1. BaZn₂GaAl (space group I4mm, tetragonal): r²SCAN V_zz at the Ba nucleus 3.70 ×10²¹ V/m², EFG asymmetry parameter η at the Ba site 0.00, magnitude of C_Q(Ba) 21.1 MHz, highest Ba NQR frequency 10.6 MHz, V_zz at the Zn nucleus -2.13 ×10²¹ V/m², EFG asymmetry parameter η at the Zn site 0.01
2. ZrS2Br2 (space group P-1): r2SCAN+rVV10 V_zz at the Zr nucleus 1.38 ×10²¹ V/m², EFG asymmetry parameter η at the Zr site 0.79, magnitude of C_Q(Zr) 5.88 MHz, highest Zr NQR frequency 1.61 MHz
3. Sr₃Ac₂UN₆ (space group C2/m, monoclinic): r²SCAN V_zz at the Ac nucleus 39.1 ×10²¹ V/m², EFG asymmetry parameter η at the Ac site 0.19, V_zz at the U nucleus 4.80 ×10²¹ V/m², EFG asymmetry parameter η at the U site 0.58
4. BaSrFeO₄ (space group Cmcm, orthorhombic): r2SCAN+U density of states at the Fermi level 0.081 per eV per atom
5. MnAl₂Te₄ (space group P4̄2m, tetragonal): r2SCAN+rVV10 effective mass of conduction electrons within the a–b plane 0.88 m0, electron effective mass along [001] 0.46 m0
6. Pa4NpO10 (space group R-3m): r²SCAN Np magnetic moment 3.34 μB
7. Sc₃TaRu₄ (space group I4/mmm, tetragonal): r²SCAN Drude plasma frequency 5.76 eV, root mean square (RMS) electron velocity on the Fermi surface 7.01 ×10⁵ m/s, bulk resistivity × electron mean free path 11.1 ×10⁻¹⁶ Ω m², minimum plasma energy ħω_p 5.57 eV, maximum plasma frequency 5.86 eV, figure of merit ρλ along the optimal transport axis 10.6 ×10⁻¹⁶ Ω m²
8. NiSO₄ (space group P2₁/m, monoclinic): r2SCAN+U+rVV10 electron effective mass in a direction tilted 5 degrees from the a axis 5.9 m0, electron effective mass along b 22 m0